Simulation summary

MgCd7Te8 [R3m], Sb substituting for Te (site 2 of 8), 1 in 24 by HSE06 -> energy of substitution 2.0 eV
TaNiSi [R3̄m], Ge_Si center, on 1 of 8 sublattice sites by HSE06 (remark: doubtful: it includes the strain energy of another functional's geometry) -> energy of substitution 0.4 eV
Ag2ZnI4 [Pmn21], Li substituting for Zn, 1 in 4 by MS-PBEl (remark: doubtful: it includes the strain energy of another functional's geometry) -> energy of substitution -0.3 eV
NbFeNi2 [I4/mmm], V substituting for Nb, 1 in 9 by PBEsol (remark: doubtful) -> energy of substitution 0.1 eV